CuTi3C2 MAX phase was studied in DFT (PBEsol), where its elastic shear modulus equals 45 GPa and its E equals 123 GPa.
CuCsTeS3 (space group C2/m, monoclinic) was studied in r²SCAN+rVV10, with faces that a learned potential relaxed and DFT didn't, where its 5 nm particle formation energy from slabs optimized with a machine learning potential rather than DFT equals -0.430 eV per atom.
Sc3CO2 (space group Cmcm, orthorhombic) was studied in r2SCAN meta-GGA, where its volume per atom equals 11.9 Å3/atom.
Within r²SCAN+rVV10, ZnCd4HgTe2Se4 (space group Cm, monoclinic) is found to have a volumetric mass density of 6.08 g/cm³, an energy relative to competing phases of 29 meV atom⁻¹ and a cohesion energy of 2.55 eV per atom.
Within r2SCAN meta-GGA, Zn15Co16TiS32 (space group P-4) is found to have a magnetization M of 0.03 Bohr magnetons per atom.
Mg2ThO4 (space group P4/nmm) (element: O, temperature: 1200, vacancies: 2) was studied in PET-MAD corrected by r²SCAN+U, by classical dynamics, where its log₁₀ D*(O) (value or upper bound, 1200 K, 2% O vacancies, MD with a DFT-corrected MLIP) equals -7.34 cm²/s, its log O-ion conductivity (or upper bound) at 1200 K with 2% O vacancies equals -1.55 log₁₀ of S/cm and its activation energy of oxygen self-diffusion with 2% vacancies on the oxygen sublattice from molecular dynamics with a DFT-corrected interatomic potential equals 0.86 eV.
Within r²SCAN+rVV10, a (10-17)-oriented surface of MoSeS (space group P3m1, trigonal) (remark: may be polar) is found to have a surface energy γ of 1.15 J/m².
A (11-1)-oriented surface of monoclinic V2O3 (on: cation) was studied in r²SCAN+U, where its CO adsorption energy (ΔE_ads) at a cationic metal or metalloid center equals -0.92 eV, its H2O adsorption energy (ΔE_ads) at a cationic metal or metalloid center equals -1.19 eV and its adsorption energy difference (CO minus H2O) at a metal or metalloid cation site equals 0.28 eV.